Simulation summary

Crystal  Space group  Method  Electronic band gap at the r2SCAN+SOC level [eV]
Tl(NO3)2  P1, no. 1  r2SCAN+SOC  2.63
Rb5OBrCl2  Immm  r2SCAN+SOC  1.12